| crystal | symmetry | system | functional | electron band mass [m_e] |
|---|---|---|---|---|
| Pb4Ti2Sb2O13 | Imm2 | +1.5% biaxial strain in the (100) plane | DFT (LDA) | 0.30 |